First-principles data

At the optB88-vdW level, ZrCuGa (P63/mmc) shows a N(E) within ~0.2 eV of E$_F$ of 0.812 states/eV per atom.